First-principles data

According to RPBE, V_NiV_Si in NiSi2 in Fm-3m (remark: not checked against measurements; which defect holds an off-stoichiometry is unsure) has a binding energy Eb (2 × Si vacancy and Si on Ni's site, > 0 is attractive) of 0.80 eV.
According to r²SCAN+rVV10 with HSE06 band edges, a substitutional S impurity at the P site in zinc blende InP in F-43m (remark: this method missed its lab check) has a highest stable charge q of 1 e and a minimum stable charge q_min of 0.00 e.